Relaxed structures from a DFT study of a Si dangling bond (backed by two Si and one O) near the interface of HfSiO4 on Si(001)

They can include metastable forms and reference structures, such as a clean host or a free molecule. Learned potentials proposed many of the starting structures, and made any amorphous part.

A reaction's end (ClH3Hf19O88Si123), relaxed in r2SCAN:
234
Lattice="10.8885 0 0 0 10.8885 0 -1.2979 0.0441 32.6726" pbc="T T T"
O 9.246 1.44 0.136
O 1.205 3.948 0.056
O 3.594 6.823 0.065
Si 0.252 5.234 0.449
Si 4.829 5.782 0.433
Si 5.632 10.256 0.439
Si 8.106 2.511 0.63
Si 7.436 8.661 0.613
Si 10.351 0.359 0.683
Si 2.281 2.895 0.739
Si 2.555 7.933 0.723
Si 9.329 4.195 1.723
Si 6.481 1.249 1.758
Si 6.454 6.886 1.784
Si 3.845 9.542 1.844
Si 3.845 4.161 1.895
Si 9.191 9.58 1.873
Si 1.043 1.426 2.036
Si 1.105 6.735 2.054
Si 5.191 2.696 3.141
Si 7.89 5.502 3.078
Si 2.469 0.009 3.218
Si 10.559 8.184 3.211
Si 7.856 0.036 3.269
Si 10.581 2.86 3.279
Si 5.127 8.164 3.27
Si 2.506 5.439 3.377
Si 6.563 4.099 4.485
Si 3.806 1.398 4.566
Si 9.223 1.439 4.587
Si 9.19 6.831 4.554
Si 1.081 9.537 4.555
Si 6.5 9.546 4.61
Si 1.079 4.114 4.676
Si 3.822 6.841 4.685
Si 5.144 0.037 5.949
Si 10.613 0.047 5.898
Si 7.876 2.782 5.94
Si 5.217 5.441 5.927
Si 10.574 5.503 5.949
Si 2.442 2.722 5.97
Si 2.422 8.21 5.973
Si 7.862 8.181 5.952
Si 1.07 1.367 7.321
Si 6.516 1.408 7.287
Si 3.82 4.108 7.283
Si 9.236 4.128 7.321
Si 6.527 6.812 7.332
Si 1.05 6.852 7.307
Si 3.786 9.573 7.33
Si 9.25 9.57 7.261
Si 7.883 0.03 8.622
Si 2.441 5.48 8.622
Si -0.297 8.224 8.648
Si 2.425 0.029 8.701
Si -0.29 2.75 8.667
Si 5.168 2.763 8.652
Si 7.886 5.471 8.705
Si 5.149 8.189 8.675
Si 3.817 1.415 10.011
Si 9.21 1.384 10.011
Si 1.102 4.124 9.998
Si 3.767 6.827 10.028
Si 9.246 6.874 10.021
Si 1.057 9.541 10.045
Si 6.542 9.56 10.01
Si 6.503 4.107 10.052
Si 5.181 0.049 11.35
Si -0.257 5.51 11.331
Si -0.325 0.02 11.364
Si 7.841 2.713 11.402
Si 2.49 2.797 11.366
Si 5.134 5.484 11.396
Si 2.413 8.176 11.414
Si 7.878 8.202 11.406
Si 1.098 1.398 12.611
Si 9.235 4.153 12.62
Si 3.837 9.568 12.685
Si 6.469 1.364 12.822
Si 3.823 4.134 12.818
Si 1.06 6.807 12.8
Si 6.485 6.845 12.757
Si 9.221 9.572 12.784
Si -0.232 2.812 13.879
Si 2.46 0.06 13.966
Si 7.847 5.412 14.031
Si -0.335 8.169 14.135
Si 5.157 8.262 14.13
Si 5.144 2.755 14.231
Si 2.459 5.488 14.195
Si 7.82 10.873 14.185
Si 9.27 1.525 15.199
Si 1.181 9.545 15.325
Si 1.044 4.052 15.412
Si 9.073 6.834 15.425
Si 3.66 1.387 15.502
Si 3.845 6.888 15.542
Si 6.595 4.084 15.568
Si 6.51 9.496 15.683
Si -0.133 0.231 16.368
Si -0.508 5.321 16.579
Si 5.609 5.882 16.71
Si 8.353 2.982 16.797
Si 2.724 8.54 16.827
Si 4.89 10.798 16.826
Si 1.969 2.422 16.871
Si 7.313 7.542 16.898
O 9.355 4.218 17.242
O 0.838 1.23 17.257
O 3.836 9.651 17.527
Cl 9.468 9.942 17.506
O 0.304 6.19 17.681
O 5.343 0.822 18.12
O 8.222 2.058 18.103
H 5.216 5.508 18.091
O 2.05 8.228 18.287
O 2.292 2.916 18.375
O 7.642 7.525 18.512
Hf 0.579 7.159 19.328
O 3.145 0.642 19.648
Si 4.778 0.997 19.621
O -0.285 0.437 19.899
O 9.929 8.51 19.912
Hf 3.197 9.416 19.906
Hf 8.847 1.704 19.961
Hf 1.512 2.092 20.05
O 9.804 5.862 20.029
O 4.154 7.727 20.078
O 5.088 2.443 20.246
O -0.123 3.248 20.185
O 7.512 0.378 20.315
O 4.348 5.043 20.263
O 1.953 6.233 20.31
Hf 8.239 7.271 20.388
O 1.285 9.201 20.376
O 8.314 3.611 20.469
O 5.202 10.532 20.481
Si -0.211 9.826 20.577
Si 3.52 6.366 20.732
Si 9.697 4.372 20.75
Si 4.253 3.621 21.029
O 2.708 3.184 21.119
O 7.592 8.976 21.288
Si 6.621 10.353 21.454
O 7.043 6.208 21.685
O 1.396 0.955 21.938
O 9.335 1.649 22.124
O 3.173 9.758 22.075
O -0.6 9.898 22.139
O 9.935 4.717 22.326
O 3.612 6.579 22.312
O 9.277 7.348 22.389
O 4.906 3.879 22.521
O 5.731 9.237 22.622
O 6.915 0.558 22.668
Si 2.679 0.287 22.751
O 3.848 1.347 22.936
Si 8.02 1.659 23.135
Hf 7.339 7.998 23.218
Si 9.65 6.022 23.257
Hf 4.127 8.185 23.342
Hf -0.173 0.409 23.362
O 7.33 3.097 23.388
Hf 6.554 5.031 23.354
O 5.728 6.957 23.92
O 2.078 7.99 24.043
O 8.244 5.883 24.098
O 1.867 10.896 24.142
Hf 4.583 2.674 24.22
O 0.045 6.17 24.202
O 8.901 0.994 24.373
O 7.837 9.137 24.681
Si 1.343 6.811 24.9
O 5.678 1.288 25.035
O -0.228 10.029 24.994
O 5.62 4.375 25.188
O 2.448 5.659 25.222
O 3.981 9.207 25.179
O 3.012 3.105 25.34
Hf 1.75 9.423 25.754
Hf 8.858 10.319 25.817
Si 2.529 4.383 26.216
O 0.964 7.667 26.223
Si 5.911 1.089 26.599
Si 4.539 9.258 26.703
O 7.45 0.68 26.937
O 1.068 4.273 26.938
O -1.049 1.174 26.962
O 5.665 8.156 27.076
O 5.069 10.718 27.107
Hf 5.712 4.416 27.23
O 5.62 2.487 27.318
O 1.212 10.617 27.253
O 8.978 9.167 27.421
O 3.587 4.606 27.457
O 3.167 9.087 27.532
O 7.63 4.712 27.744
Si 0.213 0.773 27.834
O 1.137 2.016 28.403
Si 5.806 7.647 28.636
Hf 8.412 1.1 28.694
O 5.19 6.142 28.655
Hf 0.603 4.095 28.786
O 9.573 3.208 28.898
Si 8.474 8.891 28.922
Si 8.652 4.602 28.995
O 7.388 7.676 29.02
O 3.545 0.848 29.062
O -0.917 5.613 29.061
O -0.587 0.307 29.199
O 5.255 3.809 29.547
O 7.843 10.268 29.482
Si 2.318 1.697 29.582
O 1.625 5.718 29.642
O 4.91 8.567 29.596
Hf 3.681 5.047 29.703
Hf 3.352 9.78 29.666
O 7.177 2.078 29.797
O -1.08 8.512 29.83
O 2.413 3.309 29.9
O 1.622 8.772 29.932
O 7.728 4.557 30.338
Si 6.551 3.406 30.436
Hf 0.185 7.021 30.399
O 1.586 0.668 30.612
Hf 0.202 10.103 30.748
O 3.983 5.392 31.591
O 3.854 10.269 31.561
O -0.95 6.109 31.718
H 6.563 8.301 31.917
O 6.109 3.202 31.968
O -1.04 10.801 32.044
O 0.402 8.431 32.063
H 1.689 2.234 32.323

A reaction's end (ClH5Hf19O88Si123), relaxed in HSE06:
236
Lattice="10.8885 0 0 0 10.8885 0 -1.2979 0.0441 32.6726" pbc="T T T"
O 1.209 3.931 0.092
O 3.605 6.812 0.099
O 9.258 1.421 0.159
Si 4.834 5.767 0.448
Si 0.259 5.218 0.473
Si 5.636 10.241 0.46
Si 8.118 2.494 0.638
Si 7.437 8.649 0.643
Si 10.356 0.34 0.71
Si 2.559 7.919 0.735
Si 2.285 2.88 0.765
Si 9.339 4.173 1.742
Si 6.495 1.231 1.771
Si 6.462 6.865 1.802
Si 3.856 4.144 1.912
Si 3.854 9.52 1.863
Si 9.195 9.564 1.898
Si 1.051 1.406 2.059
Si 1.114 6.721 2.07
Si 7.9 5.481 3.091
Si 5.204 2.677 3.152
Si 10.567 8.166 3.228
Si 2.48 10.877 3.234
Si 7.864 0.02 3.288
Si 10.589 2.839 3.299
Si 5.135 8.14 3.284
Si 2.518 5.421 3.39
Si 6.578 4.075 4.495
Si 3.822 1.375 4.575
Si 9.237 1.414 4.607
Si 9.203 6.806 4.565
Si 1.096 9.514 4.569
Si 6.511 9.52 4.62
Si 1.094 4.092 4.686
Si 3.836 6.817 4.7
Si 10.63 0.019 5.913
Si 5.233 5.414 5.936
Si 5.158 0.012 5.955
Si 2.459 2.698 5.976
Si 7.889 2.76 5.952
Si 10.589 5.479 5.956
Si 2.436 8.187 5.984
Si 7.875 8.155 5.959
Si 1.093 1.342 7.328
Si 6.531 1.378 7.292
Si 3.84 4.079 7.29
Si 9.256 4.102 7.326
Si 1.066 6.824 7.313
Si 6.547 6.782 7.338
Si 3.804 9.548 7.335
Si 9.268 9.534 7.268
Si 2.459 5.452 8.62
Si 7.906 10.891 8.618
Si -0.267 2.725 8.668
Si 5.184 2.728 8.659
Si 7.908 5.44 8.711
Si -0.283 8.184 8.658
Si 5.17 8.162 8.672
Si 2.448 10.891 8.708
Si 3.841 1.381 10.027
Si 9.236 1.354 10.004
Si 1.127 4.094 9.999
Si 6.53 4.066 10.049
Si 3.786 6.8 10.017
Si 9.272 6.824 10.041
Si 1.071 9.513 10.038
Si 6.571 9.529 10
Si 5.224 10.9 11.349
Si 7.873 2.673 11.399
Si 2.502 2.766 11.371
Si 5.156 5.448 11.369
Si -0.231 5.451 11.357
Si 2.428 8.15 11.395
Si 7.906 8.176 11.399
Si -0.302 10.883 11.36
Si 1.107 1.372 12.623
Si 9.275 4.07 12.655
Si 6.503 6.811 12.718
Si 3.854 9.538 12.656
Si 6.528 1.315 12.825
Si 3.853 4.105 12.796
Si 1.089 6.783 12.792
Si 9.245 9.549 12.779
Si 2.506 0.048 13.94
Si -0.237 2.703 13.97
Si 7.875 5.391 13.984
Si -0.292 8.168 14.12
Si 5.161 8.214 14.077
Si 5.191 2.721 14.185
Si 2.491 5.46 14.169
Si 7.866 10.823 14.222
Si 1.244 9.542 15.3
Si 9.34 1.368 15.382
Si 1.086 4.035 15.393
Si 9.11 6.808 15.372
Si 3.712 1.386 15.469
Si 6.645 4.046 15.5
Si 3.882 6.846 15.516
Si 6.488 9.427 15.638
Si -0.467 5.317 16.536
Si 0.042 0.142 16.585
Si 5.627 5.792 16.666
Si 8.369 2.989 16.792
Si 7.301 7.455 16.801
Si 2.768 8.511 16.788
Si 4.9 10.778 16.804
Si 2.084 2.48 16.862
O 9.395 4.217 17.18
O 1.023 1.271 17.311
O 3.843 9.644 17.513
O 0.292 6.213 17.653
H -0.411 10.176 17.688
Cl 7.997 10.353 17.906
O 5.3 0.835 18.093
H 5.246 5.424 18.052
O 8.118 2.248 18.184
O 2.076 8.212 18.241
H 7.929 9.074 18.319
O 2.381 3.02 18.359
O 7.647 7.583 18.441
Hf 0.57 7.219 19.273
O 3.134 0.68 19.627
Si 4.77 1.029 19.603
O -0.376 0.511 19.847
O 9.89 8.593 19.787
Hf 3.183 9.451 19.861
Hf 8.784 1.807 20.004
Hf 1.514 2.142 19.97
O 9.796 5.933 20.011
O 4.127 7.763 20.079
O 5.056 2.486 20.212
O -0.129 3.304 20.152
O 4.305 5.086 20.249
O 1.914 6.302 20.305
O 1.247 9.284 20.267
Hf 8.227 7.312 20.389
O 7.377 0.594 20.452
O 8.325 3.718 20.537
Si -0.251 9.896 20.49
O 5.167 10.561 20.477
Si 9.733 4.445 20.744
Si 3.481 6.408 20.723
Si 4.221 3.657 20.999
O 2.682 3.212 21.092
O 7.551 9.047 21.238
Si 6.568 10.416 21.495
O 7.029 6.276 21.654
O 1.371 0.985 21.882
O 3.133 9.779 22.044
O 9.308 1.685 22.145
O -0.616 9.934 22.058
O -0.874 4.803 22.306
O 3.578 6.613 22.302
O 9.254 7.399 22.342
O 4.89 3.908 22.489
O 5.698 9.268 22.615
Si 2.645 0.321 22.701
O 6.919 0.516 22.786
O 3.819 1.37 22.913
Si 8.002 1.67 23.168
Si 9.646 6.085 23.228
Hf 7.304 8.04 23.191
Hf -0.193 0.419 23.318
Hf 6.534 5.054 23.335
Hf 4.087 8.216 23.328
O 7.292 3.102 23.391
O 5.709 6.983 23.881
O 8.23 5.913 24.037
O 2.063 8.013 24.046
O 1.836 0.038 24.092
Hf 4.558 2.698 24.191
O -0.004 6.262 24.219
O 8.918 1.023 24.388
O 7.85 9.126 24.674
Si 1.317 6.85 24.913
O 5.627 1.325 25.043
O -0.241 10.045 24.957
O 5.614 4.404 25.164
O 2.398 5.681 25.229
O 3.954 9.228 25.182
O 3.002 3.146 25.319
Hf 1.732 9.465 25.732
Hf 8.855 10.326 25.806
Si 2.513 4.403 26.214
O 0.958 7.716 26.227
Si 5.894 1.11 26.595
Si 4.51 9.286 26.708
O 7.43 0.683 26.921
O 1.066 4.268 26.949
O 9.814 1.179 26.98
O 5.625 8.173 27.075
O 5.053 10.741 27.102
Hf 5.705 4.436 27.217
O 1.192 10.66 27.219
O 5.632 2.511 27.317
O 3.583 4.622 27.444
O 8.976 9.19 27.424
O 3.144 9.13 27.538
O 7.621 4.729 27.741
Si 0.193 0.784 27.844
O 1.113 2.02 28.424
O 5.178 6.148 28.648
Si 5.783 7.658 28.629
Hf 8.394 1.096 28.686
Hf 0.588 4.097 28.792
O 9.558 3.214 28.889
Si 8.464 8.898 28.917
Si 8.637 4.602 28.99
O 7.367 7.694 28.997
O 3.524 0.853 29.084
O -0.931 5.609 29.07
O -0.601 0.304 29.205
O 7.833 10.27 29.481
Si 2.297 1.698 29.597
O 5.249 3.82 29.561
O 4.888 8.565 29.596
Hf 3.673 5.044 29.714
O 1.608 5.715 29.653
Hf 3.341 9.787 29.689
O 7.168 2.083 29.789
O -1.099 8.506 29.837
O 2.399 3.311 29.901
O 1.606 8.786 29.938
O 7.718 4.556 30.331
Si 6.548 3.404 30.439
Hf 0.164 7.012 30.412
O 1.569 0.667 30.622
Hf 0.186 10.096 30.756
O 3.97 5.383 31.6
O 3.853 10.263 31.585
O -0.943 6.087 31.74
H 6.568 8.292 31.949
O 6.129 3.188 31.974
O 0.414 8.412 32.067
O -1.036 10.773 32.078
H 1.684 2.223 32.341

A reaction's end (ClH5Hf19O88Si123), relaxed in HSE06:
236
Lattice="10.8885 0 0 0 10.8885 0 -1.2979 0.0441 32.6726" pbc="T T T"
O 1.185 3.945 0.089
O 3.589 6.82 0.091
O 9.243 1.434 0.157
Si 4.82 5.778 0.445
Si 0.239 5.236 0.465
Si 5.621 10.254 0.456
Si 8.102 2.506 0.636
Si 7.42 8.663 0.64
Si 10.345 0.353 0.701
Si 2.548 7.929 0.734
Si 2.264 2.896 0.758
Si 9.317 4.194 1.732
Si 6.472 1.248 1.763
Si 6.441 6.883 1.799
Si 3.833 4.16 1.907
Si 3.836 9.539 1.857
Si 9.177 9.582 1.891
Si 1.03 1.424 2.054
Si 1.092 6.738 2.064
Si 5.18 2.694 3.145
Si 7.877 5.5 3.085
Si 2.458 0.006 3.228
Si 10.545 8.184 3.221
Si 7.841 0.039 3.277
Si 10.565 2.862 3.286
Si 5.114 8.161 3.279
Si 2.494 5.439 3.383
Si 6.549 4.098 4.487
Si 3.794 1.397 4.568
Si 9.206 1.443 4.589
Si 9.176 6.829 4.559
Si 1.067 9.537 4.56
Si 6.485 9.546 4.613
Si 1.065 4.117 4.677
Si 3.807 6.842 4.689
Si 5.13 0.037 5.948
Si 10.595 0.05 5.893
Si 7.86 2.784 5.941
Si 5.202 5.441 5.923
Si 10.56 5.503 5.949
Si 2.427 2.723 5.966
Si 2.407 8.21 5.973
Si 7.847 8.182 5.951
Si 1.049 1.372 7.311
Si 6.499 1.408 7.283
Si 3.804 4.111 7.275
Si 9.22 4.13 7.316
Si 6.509 6.813 7.324
Si 1.035 6.853 7.304
Si 3.769 9.574 7.325
Si 9.234 9.574 7.252
Si 7.867 0.031 8.613
Si 5.15 2.766 8.641
Si 2.425 5.479 8.613
Si -0.312 8.229 8.635
Si 2.402 0.033 8.683
Si -0.308 2.752 8.659
Si 7.869 5.473 8.692
Si 5.132 8.189 8.665
Si 3.789 1.42 9.987
Si 9.19 1.388 10.001
Si 1.084 4.125 9.986
Si 6.487 4.109 10.037
Si 3.75 6.828 10.015
Si 9.228 6.879 9.999
Si 1.038 9.55 10.029
Si 6.524 9.562 9.995
Si -0.344 0.025 11.35
Si 5.15 0.053 11.314
Si -0.277 5.518 11.306
Si 7.818 2.716 11.388
Si 2.469 2.795 11.352
Si 5.12 5.484 11.378
Si 2.396 8.185 11.389
Si 7.864 8.201 11.385
Si 1.079 1.397 12.601
Si 9.218 4.163 12.593
Si 6.475 6.844 12.734
Si 3.822 9.572 12.658
Si 6.422 1.369 12.786
Si 3.807 4.133 12.794
Si 1.036 6.825 12.766
Si 9.2 9.573 12.761
Si 2.446 0.05 13.947
Si -0.251 2.827 13.85
Si 7.832 5.413 14.012
Si 2.447 5.512 14.139
Si -0.351 8.179 14.117
Si 5.152 8.271 14.095
Si 7.762 10.864 14.128
Si 5.116 2.753 14.219
Si 9.185 1.537 15.106
Si 1.168 9.545 15.319
Si 1.035 4.101 15.357
Si 9.053 6.843 15.402
Si 3.627 1.382 15.49
Si 6.58 4.083 15.547
Si 3.844 6.893 15.484
Si 6.49 9.496 15.662
Si -0.21 0.26 16.244
Si -0.527 5.328 16.545
Si 5.596 5.891 16.669
Si 1.914 2.461 16.802
Si 8.337 2.971 16.767
Si 2.73 8.504 16.811
Si 4.87 10.792 16.818
Si 7.303 7.545 16.882
O 0.667 1.389 17.046
O 9.348 4.204 17.174
O 3.841 9.62 17.515
Cl 9.445 9.986 17.462
O 0.272 6.167 17.675
H 5.172 5.519 18.041
O 5.328 0.803 18.116
O 8.236 2.067 18.087
H 1.786 10.721 18.094
O 2.236 2.833 18.341
O 2.111 8.104 18.268
H 1.311 10.204 18.329
O 7.639 7.51 18.493
Hf 0.607 7.109 19.325
Si 4.819 0.993 19.636
O 3.193 0.662 19.715
O -0.267 0.4 19.896
Hf 8.873 1.685 19.939
O 9.953 8.485 19.878
Hf 3.204 9.413 19.884
O 9.819 5.84 20.036
Hf 1.553 2.11 20.088
O 4.153 7.735 20.098
O 5.137 2.449 20.238
O -0.098 3.235 20.206
O 7.537 0.372 20.31
O 4.403 5.057 20.27
O 1.983 6.186 20.311
Hf 8.256 7.259 20.369
O 1.301 9.134 20.372
O 8.342 3.586 20.466
O 5.24 10.521 20.478
Si -0.19 9.789 20.568
Si 3.539 6.361 20.74
Si 9.714 4.353 20.76
Si 4.312 3.63 21.024
O 2.764 3.21 21.11
O 7.616 8.963 21.277
Si 6.65 10.343 21.449
O 7.08 6.201 21.685
O 1.415 0.957 21.941
O 9.358 1.624 22.113
O 3.193 9.761 22.067
O -0.562 9.87 22.127
O 9.949 4.706 22.332
O 3.627 6.579 22.317
O 9.301 7.338 22.37
O 4.949 3.871 22.522
O 5.762 9.23 22.618
Si 2.696 0.283 22.748
O 6.944 0.549 22.661
O 3.85 1.352 22.949
Si 8.048 1.649 23.125
Si 9.673 6.021 23.246
Hf 7.367 7.988 23.206
Hf -0.159 0.389 23.35
Hf 4.153 8.185 23.34
O 7.374 3.091 23.383
Hf 6.593 5.021 23.358
O 5.756 6.949 23.903
O 8.273 5.891 24.095
O 2.108 7.983 24.052
O 1.876 10.883 24.129
Hf 4.585 2.682 24.224
O 0.071 6.171 24.184
O 8.927 0.983 24.363
O 7.875 9.119 24.674
Si 1.358 6.809 24.898
O 5.681 1.302 25.037
O -0.216 10.03 24.991
O 5.643 4.369 25.185
O 2.452 5.657 25.236
O 3.993 9.202 25.183
O 3.02 3.113 25.346
Hf 1.755 9.422 25.75
Hf 8.869 10.31 25.814
Si 2.536 4.382 26.226
O 0.966 7.668 26.21
Si 5.92 1.091 26.595
Si 4.538 9.267 26.708
O 7.453 0.668 26.931
O 1.082 4.264 26.95
O -1.052 1.167 26.974
O 5.656 8.163 27.089
O 5.068 10.728 27.1
Hf 5.721 4.416 27.234
O 1.21 10.624 27.241
O 5.643 2.489 27.318
O 8.98 9.169 27.428
O 3.599 4.603 27.462
O 3.166 9.103 27.533
Si 0.213 0.767 27.84
O 7.636 4.715 27.752
O 1.13 2.009 28.416
Si 5.798 7.649 28.643
Hf 8.414 1.094 28.691
O 5.188 6.143 28.659
Hf 0.602 4.089 28.792
O 9.573 3.205 28.896
Si 8.473 8.892 28.925
Si 8.654 4.593 28.999
O 7.378 7.687 29.023
O 3.533 0.841 29.083
O -0.916 5.6 29.075
O -0.587 0.3 29.203
O 7.849 10.268 29.485
Si 2.307 1.69 29.595
O 5.264 3.814 29.554
O 4.897 8.559 29.603
Hf 3.681 5.039 29.715
O 1.62 5.709 29.653
Hf 3.347 9.777 29.685
O 7.182 2.077 29.793
O -1.086 8.505 29.838
O 2.409 3.303 29.901
O 1.611 8.78 29.941
O 7.733 4.547 30.341
Si 6.558 3.399 30.438
Hf 0.177 7.014 30.411
O 1.575 0.669 30.626
Hf 0.19 10.099 30.761
O 3.967 5.386 31.604
O 3.847 10.262 31.58
O -0.949 6.104 31.735
H 6.548 8.306 31.945
O 6.118 3.192 31.968
O 0.406 8.423 32.068
O -1.042 10.788 32.07
H 1.661 2.239 32.333

A reaction's end (ClH3Hf19O88Si123), relaxed in HSE06:
234
Lattice="10.8885 0 0 0 10.8885 0 -1.2979 0.0441 32.6726" pbc="T T T"
O 1.196 3.944 0.096
O 3.598 6.822 0.099
O 9.251 1.434 0.165
Si 0.248 5.233 0.474
Si 4.827 5.778 0.45
Si 5.627 10.253 0.463
Si 8.11 2.506 0.643
Si 7.429 8.663 0.647
Si 10.351 0.353 0.71
Si 2.553 7.929 0.739
Si 2.275 2.894 0.766
Si 9.327 4.191 1.741
Si 6.482 1.246 1.772
Si 6.451 6.881 1.805
Si 3.844 4.159 1.915
Si 3.844 9.536 1.865
Si 9.186 9.581 1.9
Si 1.041 1.422 2.061
Si 1.102 6.736 2.072
Si 7.889 5.499 3.093
Si 2.469 0.005 3.236
Si 5.192 2.693 3.154
Si 10.557 8.182 3.23
Si 7.852 0.037 3.288
Si 10.577 2.859 3.296
Si 5.124 8.159 3.286
Si 2.505 5.438 3.392
Si 6.563 4.096 4.496
Si 3.807 1.395 4.577
Si 9.221 1.439 4.601
Si 9.189 6.827 4.568
Si 1.081 9.534 4.569
Si 6.497 9.542 4.622
Si 1.079 4.113 4.688
Si 3.821 6.838 4.699
Si 10.612 0.045 5.906
Si 5.217 5.438 5.934
Si 5.144 0.034 5.958
Si 2.442 2.719 5.977
Si 7.875 2.782 5.951
Si 10.574 5.5 5.958
Si 2.421 8.208 5.983
Si 7.861 8.179 5.961
Si 1.07 1.365 7.325
Si 6.515 1.405 7.293
Si 3.821 4.106 7.287
Si 9.236 4.127 7.327
Si 1.05 6.849 7.314
Si 6.527 6.809 7.337
Si 3.785 9.571 7.336
Si 9.251 9.568 7.264
Si 7.884 0.027 8.622
Si 2.442 5.477 8.622
Si -0.296 8.223 8.649
Si 2.425 0.027 8.703
Si -0.289 2.747 8.668
Si 5.168 2.761 8.653
Si 7.887 5.469 8.707
Si 5.149 8.186 8.675
Si 3.817 1.413 10.008
Si 9.211 1.382 10.008
Si 1.104 4.121 9.994
Si 3.768 6.825 10.025
Si 9.247 6.873 10.018
Si 1.058 9.539 10.044
Si 6.543 9.558 10.006
Si 6.504 4.104 10.051
Si 5.183 0.048 11.339
Si -0.255 5.507 11.321
Si -0.324 0.018 11.358
Si 7.842 2.71 11.397
Si 2.491 2.796 11.361
Si 5.136 5.482 11.39
Si 2.416 8.174 11.408
Si 7.88 8.2 11.4
Si 1.099 1.396 12.602
Si 9.237 4.153 12.607
Si 6.488 6.843 12.747
Si 3.842 9.566 12.673
Si 6.468 1.361 12.812
Si 3.826 4.133 12.809
Si 1.062 6.801 12.788
Si 9.222 9.57 12.775
Si 2.467 0.058 13.949
Si -0.233 2.813 13.863
Si 7.851 5.411 14.016
Si -0.333 8.164 14.116
Si 5.162 8.262 14.116
Si 5.147 2.754 14.218
Si 2.463 5.486 14.181
Si 7.817 10.868 14.172
Si 9.264 1.524 15.177
Si 1.188 9.537 15.297
Si 1.046 4.051 15.394
Si 9.076 6.833 15.408
Si 3.664 1.387 15.486
Si 3.851 6.89 15.521
Si 6.602 4.083 15.55
Si 6.511 9.492 15.672
Si -0.133 0.222 16.325
Si -0.505 5.32 16.557
Si 5.617 5.884 16.684
Si 1.963 2.413 16.845
Si 8.357 2.98 16.78
Si 2.729 8.541 16.808
Si 4.89 10.797 16.814
Si 7.321 7.541 16.884
O 0.841 1.216 17.202
O 9.358 4.216 17.207
O 3.832 9.655 17.507
Cl 9.474 9.94 17.469
O 0.297 6.184 17.668
O 5.339 0.815 18.111
O 8.23 2.073 18.096
H 5.216 5.505 18.06
O 2.057 8.224 18.263
O 2.268 2.895 18.354
O 7.649 7.519 18.495
Hf 0.589 7.159 19.305
O 3.155 0.648 19.646
Si 4.786 1 19.614
O -0.289 0.44 19.884
O 9.941 8.511 19.892
Hf 3.205 9.422 19.896
Hf 8.847 1.711 19.955
O 9.814 5.866 20.026
Hf 1.522 2.101 20.05
O 4.156 7.733 20.057
O 5.091 2.45 20.232
O -0.116 3.249 20.188
O 7.509 0.391 20.315
O 4.36 5.053 20.261
O 1.966 6.242 20.291
O 1.291 9.211 20.347
Hf 8.248 7.276 20.375
O 8.329 3.619 20.465
O 5.206 10.539 20.477
Si -0.204 9.83 20.556
Si 9.71 4.378 20.747
Si 3.528 6.378 20.718
Si 4.265 3.629 21.02
O 2.723 3.194 21.106
O 7.592 8.978 21.276
Si 6.626 10.358 21.448
O 7.061 6.218 21.683
O 1.4 0.96 21.929
O 9.335 1.645 22.12
O 3.176 9.765 22.069
O -0.585 9.9 22.116
O 9.947 4.727 22.32
O 3.617 6.606 22.294
O 9.283 7.353 22.377
O 4.917 3.879 22.513
O 5.739 9.24 22.616
Si 2.677 0.291 22.744
O 6.923 0.554 22.667
O 3.835 1.354 22.947
Si 8.024 1.657 23.132
Si 9.657 6.031 23.245
Hf 7.346 8 23.205
Hf -0.175 0.404 23.349
Hf 6.569 5.032 23.347
Hf 4.135 8.193 23.345
O 7.339 3.095 23.382
O 5.737 6.958 23.903
O 8.254 5.889 24.086
O 2.092 7.986 24.052
O 1.858 10.893 24.126
Hf 4.577 2.685 24.218
O 0.05 6.18 24.19
O 8.908 0.992 24.367
O 7.856 9.125 24.677
Si 1.341 6.815 24.901
O 5.67 1.306 25.04
O -0.231 10.037 24.986
O 5.629 4.378 25.182
O 2.435 5.662 25.237
O 3.973 9.211 25.19
O 3.014 3.119 25.343
Hf 1.741 9.429 25.748
Hf 8.856 10.315 25.815
Si 2.529 4.386 26.226
O 0.953 7.676 26.213
Si 5.909 1.097 26.598
Si 4.523 9.274 26.714
O 7.442 0.671 26.935
O -1.062 1.171 26.978
O 1.076 4.264 26.953
O 5.642 8.168 27.09
O 5.057 10.734 27.103
Hf 5.714 4.422 27.23
O 1.199 10.632 27.236
O 5.636 2.495 27.319
O 8.975 9.175 27.43
O 3.593 4.608 27.461
O 3.154 9.109 27.542
Si 0.204 0.771 27.843
O 7.629 4.719 27.752
O 1.123 2.011 28.421
Si 5.79 7.652 28.643
Hf 8.405 1.095 28.695
O 5.182 6.144 28.659
Hf 0.596 4.091 28.795
O 9.567 3.207 28.898
Si 8.468 8.893 28.926
Si 8.647 4.596 28.999
O 7.372 7.689 29.019
O 3.528 0.843 29.088
O -0.922 5.603 29.077
O -0.593 0.3 29.206
O 7.843 10.269 29.489
Si 2.301 1.692 29.599
O 5.257 3.815 29.563
O 4.892 8.56 29.607
Hf 3.678 5.039 29.718
O 1.615 5.71 29.657
Hf 3.343 9.78 29.693
O 7.176 2.079 29.798
O -1.092 8.505 29.841
O 2.403 3.304 29.904
O 1.608 8.781 29.945
O 7.727 4.551 30.341
Si 6.554 3.401 30.443
Hf 0.172 7.013 30.415
O 1.57 0.668 30.629
Hf 0.186 10.098 30.763
O 3.967 5.387 31.607
O 3.849 10.264 31.587
O -0.947 6.1 31.742
O 6.123 3.193 31.976
H 6.559 8.307 31.952
O 0.408 8.421 32.073
O -1.04 10.785 32.078
H 1.673 2.238 32.341
